{"formula": "Rb3AuTe2", "sg": "R-3c", "xc": "r²SCAN+rVV10", "ab-plane hole mass [m_0]": 19, "c-axis hole mass mh,c [m_0]": 3.5}